Na<sub>2</sub>S(111) (Fm-3m)/GaS(0001) (P6<sub>3</sub>/mmc) heterostructure by r²SCAN+rVV10 with HSE06 band edges => valence-band offset (Na<sub>2</sub>S minus GaS) 0.909 eV, conduction-band offset (Na<sub>2</sub>S minus GaS) 2.22 eV
CaWO<sub>4</sub>(101) (I4<sub>1</sub>/a) covered by Ti(0001) (P6<sub>3</sub>/mmc) by r²SCAN+rVV10 => minimum atom–atom distance between film and substrate 1.95 Å, dipole-induced potential shift at the interface 2.81 eV
Zn<sub>2</sub>V<sub>2</sub>O<sub>7</sub>(110) (C2/m) covered by MgF<sub>2</sub>(100) (P4<sub>2</sub>/mnm), fit 2 by r²SCAN+rVV10 => work of separation (WoS) 0.754 J m⁻², minimum atom–atom distance between film and substrate 1.92 Å, dipole-induced potential shift at the interface 0.484 eV
MnB [Cmcm] by r²SCAN => formation energy from the elements -0.5 eV/atom; vs expt.: MnB (Pnma): formation enthalpy -75.3 kJ/mol (298 K)
Bi<sub>2</sub>GeO<sub>5</sub> [Cmc2<sub>1</sub>, no. 36] by r²SCAN => ρ<sub>calc</sub> 8.09 g/cm^3, decomposition energy (negative if stable) 9 meV atom⁻¹, atomisation energy per atom 4.36 eV/atom
In0.1875Ga0.8125As/AlAs0.5P0.5 on GaAs(001) by HSE06 + SOC => conduction-band offset (AlAs<sub>0.5</sub>P<sub>0.5</sub> minus In<sub>0.1875</sub>Ga<sub>0.8125</sub>As) 0.0593 eV, valence-band offset (In<sub>0.1875</sub>Ga<sub>0.8125</sub>As minus AlAs<sub>0.5</sub>P<sub>0.5</sub>) 0.829 eV, calculated E<sub>g</sub>(In<sub>0.1875</sub>Ga<sub>0.8125</sub>As) 1.03 eV, calculated E<sub>g</sub>(AlAs<sub>0.5</sub>P<sub>0.5</sub>) 1.92 eV
La<sub>2</sub>Zr<sub>2</sub>O<sub>7</sub>(110) (Fd-3m)/YAlO<sub>3</sub>(001) (Pnma) heterostructure by r²SCAN+rVV10 with HSE06 band edges => valence-band offset (La<sub>2</sub>Zr<sub>2</sub>O<sub>7</sub> minus YAlO<sub>3</sub>) 0.827 eV, conduction-band offset (La<sub>2</sub>Zr<sub>2</sub>O<sub>7</sub> minus YAlO<sub>3</sub>) -0.982 eV
Hf<sub>3</sub>B<sub>2</sub>N<sub>2</sub> [P6<sub>3</sub>/mmc, no. 194] by r²SCAN => calculated band gap E<sub>g</sub> 0.0 eV
6H SiC(10-10) covered by GaN(10-10) (P6<sub>3</sub>mc), fit 3 by r²SCAN+rVV10 => minimum atom–atom distance between film and substrate 1.74 Å, dipole-induced potential shift at the interface -1.07 eV
Li<sub>3</sub>TaO<sub>4</sub>(001) (C2/c) covered by Cu(111) (Fm-3m) by r²SCAN+rVV10 (remark: this method failed a lab check: work of separation) => work of separation (WoS) 0.763 J m⁻²
RbI(100) (Fm-3m) covered by BaTiO<sub>3</sub>(100) (Amm2) by r²SCAN+rVV10 => work of separation (WoS) 0.392 J m⁻², minimum atom–atom distance between film and substrate 2.94 Å, dipole-induced potential shift at the interface 0.196 eV
Hg3AlTe3Br3 [R3] by HSE => calculated band gap E<sub>g</sub> 2.1 eV